DFT results

copper (Cu) (#225), Ru solute atom at the (111) surface, unreconstructed stepped (332) surface, 11.7 Å wide terraces, close-packed B steps with triangular microfacets, decorated with one Ru adatom every 7.6 Å along the edge | GGA-PBEsol | Ru magnetic moment: 1.4 Bohr magnetons